Relaxed structures from a DFT study of HCOO adsorbed on Ru(0001) precovered with 5.9 O per nm²

They can include metastable forms and reference structures, such as a clean host or a free molecule. Learned potentials proposed many of the starting structures, and made any amorphous part.

A slab (CHO8Ru64), relaxed in rev-vdW-DF2 with the first 32 atoms held:
74
Lattice="10.8425 0 0 -5.4212 9.3898 0 0 0 22.5" pbc="T T F"
Ru 0 1.565 6
Ru 2.711 1.565 6
Ru 5.421 1.565 6
Ru 8.132 1.565 6
Ru -1.355 3.912 6
Ru 1.355 3.912 6
Ru 4.066 3.912 6
Ru 6.777 3.912 6
Ru -2.711 6.26 6
Ru 0 6.26 6
Ru 2.711 6.26 6
Ru 5.421 6.26 6
Ru -4.066 8.607 6
Ru -1.355 8.607 6
Ru 1.355 8.607 6
Ru 4.066 8.607 6
Ru 1.355 0.783 8.138
Ru 4.066 0.783 8.138
Ru 6.777 0.783 8.138
Ru 9.487 0.783 8.138
Ru 0 3.13 8.138
Ru 2.711 3.13 8.138
Ru 5.421 3.13 8.138
Ru 8.132 3.13 8.138
Ru -1.355 5.477 8.138
Ru 1.355 5.477 8.138
Ru 4.066 5.477 8.138
Ru 6.777 5.477 8.138
Ru -2.711 7.825 8.138
Ru 0 7.825 8.138
Ru 2.711 7.825 8.138
Ru 5.421 7.825 8.138
Ru -1.343 3.902 10.247
Ru 1.354 3.901 10.249
Ru -0.001 1.595 10.308
Ru 2.712 1.583 10.292
Ru 5.423 1.57 10.274
Ru 8.13 1.581 10.292
Ru 4.066 3.902 10.276
Ru 6.787 3.902 10.273
Ru -2.712 6.275 10.294
Ru 0 6.275 10.312
Ru 2.711 6.273 10.295
Ru 5.42 6.281 10.283
Ru -4.057 8.596 10.254
Ru -1.352 8.588 10.255
Ru 1.361 8.589 10.255
Ru 4.065 8.597 10.255
Ru 5.426 3.075 12.316
Ru 4.099 5.479 12.345
Ru 6.74 5.479 12.342
Ru 1.35 0.83 12.366
Ru 9.489 0.833 12.367
Ru 4.06 0.876 12.385
Ru 6.782 0.88 12.389
Ru 0.001 3.08 12.441
Ru 2.78 3.087 12.386
Ru 8.069 3.088 12.384
Ru -1.38 5.531 12.375
Ru 1.378 5.53 12.375
Ru -2.694 7.796 12.422
Ru 0.003 7.785 12.443
Ru 2.699 7.794 12.424
Ru 5.424 7.827 12.383
O -1.446 3.961 13.582
O 1.452 3.958 13.58
O -4.058 8.651 13.599
O -1.345 8.688 13.608
O 1.357 8.691 13.608
O 4.068 8.652 13.599
O 4.286 5.47 14.434
O 6.554 5.469 14.431
C 5.421 5.482 14.999
H 5.422 5.501 16.103

A slab (CHO8Ru64), relaxed in rev-vdW-DF2 with the first 32 atoms held:
74
Lattice="10.8425 0 0 -5.4212 9.3898 0 0 0 22.5" pbc="T T F"
Ru 0 1.565 6
Ru 2.711 1.565 6
Ru 5.421 1.565 6
Ru 8.132 1.565 6
Ru -1.355 3.912 6
Ru 1.355 3.912 6
Ru 4.066 3.912 6
Ru 6.777 3.912 6
Ru -2.711 6.26 6
Ru 0 6.26 6
Ru 2.711 6.26 6
Ru 5.421 6.26 6
Ru -4.066 8.607 6
Ru -1.355 8.607 6
Ru 1.355 8.607 6
Ru 4.066 8.607 6
Ru 1.355 0.783 8.138
Ru 4.066 0.783 8.138
Ru 6.777 0.783 8.138
Ru 9.487 0.783 8.138
Ru 0 3.13 8.138
Ru 2.711 3.13 8.138
Ru 5.421 3.13 8.138
Ru 8.132 3.13 8.138
Ru -1.355 5.477 8.138
Ru 1.355 5.477 8.138
Ru 4.066 5.477 8.138
Ru 6.777 5.477 8.138
Ru -2.711 7.825 8.138
Ru 0 7.825 8.138
Ru 2.711 7.825 8.138
Ru 5.421 7.825 8.138
Ru 0.013 1.55 10.246
Ru 2.701 1.558 10.243
Ru -2.706 6.253 10.245
Ru 1.365 8.616 10.236
Ru 5.428 1.558 10.274
Ru 8.14 1.556 10.272
Ru -1.35 3.922 10.288
Ru 1.351 3.91 10.296
Ru 4.067 3.925 10.296
Ru 6.776 3.936 10.282
Ru -0.003 6.25 10.297
Ru 5.423 6.247 10.25
Ru 2.727 6.258 10.26
Ru -4.06 8.625 10.315
Ru -1.361 8.614 10.277
Ru 4.048 8.611 10.302
Ru 6.777 0.784 12.336
Ru 5.462 3.126 12.348
Ru 8.084 3.116 12.337
Ru 4.066 0.777 12.351
Ru 9.47 0.762 12.368
Ru -0.027 3.223 12.394
Ru 2.739 3.172 12.369
Ru -1.265 5.447 12.388
Ru 1.291 5.41 12.389
Ru 4.072 5.441 12.416
Ru 6.752 5.487 12.389
Ru -2.674 7.861 12.365
Ru -0.036 7.864 12.366
Ru 2.702 7.874 12.439
Ru 5.406 7.865 12.377
Ru 1.354 0.722 12.452
O -0.081 1.629 13.588
O 2.784 1.614 13.604
O 2.63 6.193 13.598
O -2.615 6.266 13.567
O 5.418 6.33 13.638
O 1.266 8.673 13.642
O 5.645 3.126 14.439
O 7.913 3.135 14.428
C 6.781 3.136 15
H 6.785 3.138 16.104

A slab (CHO8Ru64), relaxed in rev-vdW-DF2 with the first 32 atoms held:
74
Lattice="10.8425 0 0 -5.4212 9.3898 0 0 0 22.5" pbc="T T F"
Ru 0 1.565 6
Ru 2.711 1.565 6
Ru 5.421 1.565 6
Ru 8.132 1.565 6
Ru -1.355 3.912 6
Ru 1.355 3.912 6
Ru 4.066 3.912 6
Ru 6.777 3.912 6
Ru -2.711 6.26 6
Ru 0 6.26 6
Ru 2.711 6.26 6
Ru 5.421 6.26 6
Ru -4.066 8.607 6
Ru -1.355 8.607 6
Ru 1.355 8.607 6
Ru 4.066 8.607 6
Ru 1.355 0.783 8.138
Ru 4.066 0.783 8.138
Ru 6.777 0.783 8.138
Ru 9.487 0.783 8.138
Ru 0 3.13 8.138
Ru 2.711 3.13 8.138
Ru 5.421 3.13 8.138
Ru 8.132 3.13 8.138
Ru -1.355 5.477 8.138
Ru 1.355 5.477 8.138
Ru 4.066 5.477 8.138
Ru 6.777 5.477 8.138
Ru -2.711 7.825 8.138
Ru 0 7.825 8.138
Ru 2.711 7.825 8.138
Ru 5.421 7.825 8.138
Ru 2.71 6.252 10.248
Ru 2.718 1.541 10.288
Ru 5.424 1.546 10.272
Ru 8.136 1.542 10.251
Ru 0.003 1.553 10.273
Ru -1.345 3.932 10.3
Ru 1.342 3.935 10.283
Ru 4.081 3.93 10.274
Ru 6.765 3.928 10.289
Ru 0.006 6.236 10.258
Ru 5.425 6.234 10.285
Ru -2.701 6.254 10.258
Ru -4.063 8.623 10.265
Ru -1.36 8.623 10.281
Ru 1.367 8.623 10.301
Ru 4.054 8.628 10.283
Ru 2.706 3.149 12.322
Ru 5.409 7.839 12.294
Ru -2.745 7.859 12.337
Ru 1.431 0.737 12.406
Ru 3.988 0.729 12.416
Ru 6.804 0.73 12.439
Ru 9.446 0.741 12.438
Ru 0.013 3.193 12.359
Ru 5.409 3.23 12.369
Ru 8.137 3.169 12.367
Ru -1.336 5.425 12.447
Ru 1.312 5.45 12.433
Ru 4.157 5.448 12.38
Ru 6.695 5.427 12.392
Ru 0.007 7.858 12.366
Ru 2.741 7.872 12.367
O 0.052 1.606 13.549
O 5.373 1.626 13.54
O -2.811 6.281 13.573
O 2.803 6.267 13.56
O 8.126 1.655 13.653
O -0.006 6.37 13.657
O 2.75 0.718 14.341
O 2.717 2.983 14.433
C 2.731 1.846 14.965
H 2.722 1.794 16.068

A slab (CHO8Ru64), relaxed in rev-vdW-DF2 with the first 32 atoms held:
74
Lattice="10.8425 0 0 -5.4212 9.3898 0 0 0 22.5" pbc="T T F"
Ru 0 1.565 6
Ru 2.711 1.565 6
Ru 5.421 1.565 6
Ru 8.132 1.565 6
Ru -1.355 3.912 6
Ru 1.355 3.912 6
Ru 4.066 3.912 6
Ru 6.777 3.912 6
Ru -2.711 6.26 6
Ru 0 6.26 6
Ru 2.711 6.26 6
Ru 5.421 6.26 6
Ru -4.066 8.607 6
Ru -1.355 8.607 6
Ru 1.355 8.607 6
Ru 4.066 8.607 6
Ru 1.355 0.783 8.138
Ru 4.066 0.783 8.138
Ru 6.777 0.783 8.138
Ru 9.487 0.783 8.138
Ru 0 3.13 8.138
Ru 2.711 3.13 8.138
Ru 5.421 3.13 8.138
Ru 8.132 3.13 8.138
Ru -1.355 5.477 8.138
Ru 1.355 5.477 8.138
Ru 4.066 5.477 8.138
Ru 6.777 5.477 8.138
Ru -2.711 7.825 8.138
Ru 0 7.825 8.138
Ru 2.711 7.825 8.138
Ru 5.421 7.825 8.138
Ru 4.075 3.902 10.246
Ru 6.78 3.9 10.25
Ru 0.002 1.564 10.275
Ru 2.709 1.575 10.278
Ru 5.421 1.589 10.302
Ru 8.139 1.581 10.284
Ru -1.354 3.896 10.281
Ru 1.364 3.898 10.28
Ru -2.709 6.272 10.293
Ru -0.003 6.278 10.273
Ru 2.71 6.276 10.293
Ru 5.418 6.275 10.311
Ru -4.061 8.597 10.261
Ru -1.352 8.593 10.261
Ru 1.362 8.591 10.254
Ru 4.069 8.593 10.262
Ru -1.351 5.502 12.301
Ru 1.32 5.476 12.34
Ru 4.072 0.826 12.364
Ru 6.77 0.828 12.362
Ru 1.371 0.876 12.377
Ru 9.475 0.875 12.382
Ru 0.006 3.126 12.372
Ru 2.689 3.08 12.361
Ru 5.423 3.084 12.436
Ru 8.189 3.088 12.381
Ru 4.04 5.525 12.373
Ru 6.803 5.533 12.377
Ru -2.72 7.785 12.44
Ru -0.005 7.797 12.413
Ru 2.729 7.795 12.425
Ru 5.425 7.786 12.447
O 3.984 3.962 13.595
O 6.873 3.959 13.587
O -4.065 8.699 13.609
O -1.353 8.665 13.61
O 1.363 8.651 13.596
O 4.077 8.694 13.608
O 1.234 5.322 14.429
O 0.127 3.341 14.471
C 0.691 4.336 15.014
H 0.711 4.349 16.119

A slab (CHO8Ru64), relaxed in rev-vdW-DF2 with the first 32 atoms held:
74
Lattice="10.8425 0 0 -5.4212 9.3898 0 0 0 22.5" pbc="T T F"
Ru 0 1.565 6
Ru 2.711 1.565 6
Ru 5.421 1.565 6
Ru 8.132 1.565 6
Ru -1.355 3.912 6
Ru 1.355 3.912 6
Ru 4.066 3.912 6
Ru 6.777 3.912 6
Ru -2.711 6.26 6
Ru 0 6.26 6
Ru 2.711 6.26 6
Ru 5.421 6.26 6
Ru -4.066 8.607 6
Ru -1.355 8.607 6
Ru 1.355 8.607 6
Ru 4.066 8.607 6
Ru 1.355 0.783 8.138
Ru 4.066 0.783 8.138
Ru 6.777 0.783 8.138
Ru 9.487 0.783 8.138
Ru 0 3.13 8.138
Ru 2.711 3.13 8.138
Ru 5.421 3.13 8.138
Ru 8.132 3.13 8.138
Ru -1.355 5.477 8.138
Ru 1.355 5.477 8.138
Ru 4.066 5.477 8.138
Ru 6.777 5.477 8.138
Ru -2.711 7.825 8.138
Ru 0 7.825 8.138
Ru 2.711 7.825 8.138
Ru 5.421 7.825 8.138
Ru 0.016 1.578 10.293
Ru 2.689 1.576 10.287
Ru 5.453 1.561 10.278
Ru 8.105 1.578 10.25
Ru -1.361 3.904 10.258
Ru 1.365 3.898 10.251
Ru 4.06 3.908 10.266
Ru 6.787 3.891 10.284
Ru 2.726 6.241 10.291
Ru -2.698 6.278 10.276
Ru -0.011 6.273 10.293
Ru 5.405 6.269 10.293
Ru -4.071 8.607 10.25
Ru -1.354 8.583 10.286
Ru 1.359 8.61 10.256
Ru 4.069 8.597 10.278
Ru 4.082 0.8 12.296
Ru 6.785 5.471 12.33
Ru 1.349 0.834 12.377
Ru 6.748 0.826 12.447
Ru 9.502 0.798 12.358
Ru 0.053 3.115 12.428
Ru 2.674 3.061 12.435
Ru 5.481 3.08 12.35
Ru 8.068 3.116 12.423
Ru 1.361 5.499 12.367
Ru -1.374 5.574 12.377
Ru -2.62 7.796 12.386
Ru -0.074 7.768 12.388
Ru 2.757 7.769 12.356
Ru 5.349 7.849 12.361
Ru 4.116 5.58 12.473
O 4.148 3.835 13.545
O -4.044 8.605 13.541
O -1.392 4.01 13.565
O 1.335 8.503 13.559
O 8.21 1.516 13.662
O 1.376 4.004 13.662
O 6.667 5.556 14.431
O 4.52 6.292 14.474
C 5.625 5.963 15.018
H 5.68 6.065 16.116
